Relaxed structures from a DFT study of an SnS-type monolayer of SnTe; at +4% strain along the armchair axis with the other axis held

They can include metastable forms, forms that only their symmetry keeps from distorting, and reference structures, such as a clean host or a free molecule. Many lattices were held, and may come from another functional.

A free-standing sheet (2 Sn and 2 Te atoms), relaxed in r2SCAN+rVV10:
4
Lattice="4.7893 0 0 0 4.5005 0 0 0 18" pbc="T T F"
Te 1.323 0 7.125
Sn 2.881 2.25 8.305
Sn 4.709 0 9.695
Te 1.478 2.25 10.875

A free-standing sheet (2 Sn and 2 Te atoms), relaxed in r2SCAN:
4
Lattice="4.877 0 0 0 4.505 0 0 0 18" pbc="T T F"
Te 1.367 0 7.128
Sn 2.919 2.253 8.324
Sn 4.81 0 9.676
Te 1.485 2.253 10.872

A free-standing sheet (2 Sn and 2 Te atoms), relaxed in PBEsol:
4
Lattice="4.652 0 0 0 4.4732 0 0 0 18" pbc="T T F"
Te 1.234 0 7.134
Sn 2.827 2.237 8.252
Sn 4.545 0 9.748
Te 1.486 2.237 10.866

A free-standing sheet (2 Sn and 2 Te atoms), relaxed in LDA:
4
Lattice="4.6133 0 0 0 4.436 0 0 0 18" pbc="T T F"
Te 1.216 0 7.156
Sn 2.818 2.218 8.245
Sn 4.493 0 9.755
Te 1.482 2.218 10.844
